DFT results

* [(CH3)3C]2Si(CH3)OCH3 at a process temperature of 200 °C: B3LYP-D3(BJ) energies with OrbMol vibrations in transition-state theory and a hole-coating simulation log10(coated area/total area) for the slower surface -6.06